Computed values

Calculations on Zr4Ti7VMo4 [I4/mmm] (middle pair) with r²SCAN yield a shortest V–V distance of 3.869 Å.

With r²SCAN, we obtain for Ta9VMo6 [Cm] (close pair) a shortest V–V distance of 2.797 Å.